DFT results

Crystal  Symmetry  System  Functional  Remark  Result
rhombohedral LuMoN3  R3c, No. 161  -  PBEsol+DMFT  -  largest persistent d-electron local moment in the paramagnet 0.021 μB; largest instantaneous d-shell magnetic moment 1.643 μB
tetragonal Mn2Pt9Sn  P4/mmm, No. 123  -  PBEsol+DMFT  -  largest persistent d-electron local moment in the paramagnet 3.958 μB; largest instantaneous d-shell magnetic moment 4.059 μB
tetragonal Sc4Ru3Si (110) surface  P4/mmm, No. 123  4.6 Å film  PBEsol+DMFT  -  largest persistent d-electron local moment in the paramagnet 0.220 μB; largest instantaneous d-shell magnetic moment 1.470 μB; quasiparticle mass renormalization 1.126
CsCrSe2  R-3m  -  PBEsol+DMFT  -  largest persistent d-electron local moment in the paramagnet 3.319 μB; largest instantaneous d-shell magnetic moment 3.509 μB
LaIrNi2  R3m  Fe substituting for Ir, 1 in 8  PBEsol+DMFT  -  largest persistent d-electron local moment in the paramagnet 2.321 μB; largest instantaneous d-shell magnetic moment 2.594 μB
tetragonal FePt9Ga2  P4/mmm, No. 123  Zn substituting for Ga, 1 in 8  PBEsol+DMFT  not the ground state  largest persistent d-electron local moment in the paramagnet 2.961 μB; largest instantaneous d-shell magnetic moment 3.091 μB
γ′-trinickel aluminide  Pm-3m, No. 221  Fe substituting for Al, 12.5% Fe  PBEsol+DMFT  -  largest persistent d-electron local moment in the paramagnet 2.609 μB; largest instantaneous d-shell magnetic moment 2.827 μB
tetragonal NbCo2Pt  P4/mmm, No. 123  -  PBEsol+DMFT  -  largest persistent d-electron local moment in the paramagnet 0.298 μB; largest instantaneous d-shell magnetic moment 1.725 μB
hexagonal NbMoAlC  P6_3mc, No. 186  neutral Al on the Nb site, 32-atom cell  PBEsol+DMFT  -  largest persistent d-electron local moment in the paramagnet 0.109 μB; largest instantaneous d-shell magnetic moment 1.748 μB
orthorhombic Pd3Te2 (010) surface  Ibam, No. 72  5.5 Å film  PBEsol+DMFT  -  largest persistent d-electron local moment in the paramagnet 0.037 μB; largest instantaneous d-shell magnetic moment 0.741 μB; quasiparticle mass renormalization 1.052
cubic Fe6ZnInN2  Fm-3m, No. 225  -  PBEsol+DMFT  -  largest persistent d-electron local moment in the paramagnet 1.242 μB; largest instantaneous d-shell magnetic moment 2.078 μB
orthorhombic Fe2CoNi3 (010) surface  Cmmm, No. 65  10.4 Å film  PBEsol+DMFT  -  largest persistent d-electron local moment in the paramagnet 2.758 μB; largest instantaneous d-shell magnetic moment 2.899 μB